formula, system, method, remark, "integrated IR absorption intensity per cell, polarised along the surface normal [km/mol]"
α-cristobalite SiO2(101) with 4.9 single silanols per nm², "band of the Si-O stretch of OH bonded to Si (mixed with the motion of the slab's own bonds; bend of OH bonded to Si; 7 modes per cell) at the reacting site after the step O-H* + RuCpEt(CO)2 → O-Ru(C5H5)(CO)2* + C2H6, 1.6 nm² cell", rev-vdW-DF2, not checked against measurements; the product may have lower forms, 280